First-principles data

| Compound | Space group | System | Theory | Remark | Magnetic moment (q = 0) [μB] |
|---|---|---|---|---|---|
| monoclinic HfO2 | P21/c | Sn on Hf's site next to a vacancy of Hf | HSE06 | the host may rearrange around Sn_Hf–v_Hf(0); Sn_Hf–v_Hf can rearrange into a lower defect | 2 |